Within DFT (r2SCAN), Y<sub>2</sub>Ni<sub>4</sub>CuSb<sub>3</sub> [P-4m2] is found to have a crystallographic density D<sub>x</sub> of 7.82 g/cm^3.